compound, symmetry, theory, remark, mixing enthalpy with respect to I-42d SiS2 and I-42d SiSe2 [meV atom⁻¹]
SiSeS, #24, PBE+D3, doubtful: it includes the strain energy of another functional's geometry, 8.006